First-principles data

With ωB97M-V//ωB97X-D3(BJ), we obtain for gaseous TiCp(NMe2)3 (name: (cyclopentadienyl)tris(dimethylamido)titanium) a N 2p share of the orbital emptied by vertical ionization of 68 %, a H 1s share of the orbital emptied by vertical ionization of 15 %, a C 2p share of the orbital emptied by vertical ionization of 10 %, a Ti 3d share of the orbital emptied by vertical ionization of 6 % and a root-mean-square radius of the orbital emptied by vertical ionization of 2.1 Å.

With ωB97M-V//ωB97X-D3(BJ), we obtain for gaseous pyrazine a N 2p share of the orbital emptied by vertical ionization of 61 %, a C 2p share of the orbital emptied by vertical ionization of 18 %, a N 2s share of the orbital emptied by vertical ionization of 9 %, a H 1s share of the orbital emptied by vertical ionization of 8 % and a root-mean-square radius of the orbital emptied by vertical ionization of 1.9 Å.